Computed values

| Compound | Symmetry | System | Method | Remark | Lattice constant a [Å] | Lattice constant b [Å] | Lattice constant c [Å] |
|---|---|---|---|---|---|---|---|
| Al7 Cu2 Ni1 Pt2 | Cm | gold atom occupying a copper lattice site (next to 8 Al), 25% Au doping | PBEsol | doubtful: differences from other cells or methods may come from unequal k-meshes, smearings or other settings | 7.107 | 4.090 | 13.60 |